Simulation summary

orthorhombic GeSi$_4$H$_2$ (Cmcm, no. 63) was studied in DFT-HSE06, where its theoretical min. direct gap equals 1.51 eV and its theoretical E$_g$^SOC equals 1.51 eV.
trigonal KNi$_2$AlO$_6$ (P$\bar{3}$1m, no. 162) was studied in r2SCAN+U, where its heat of formation equals -1.7 eV/atom.